{"formula": "GaCl3 adsorbed on single-layer MoS2 without a substrate", "case": "0.72 intact molecules per nm²", "xc": "r2SCAN+rVV10", "shortest Ga(adsorbate)-S(surface) bond length [Å]": 2.62, "maximum change in Ga–Cl bond length upon adsorption [Å]": 0.030}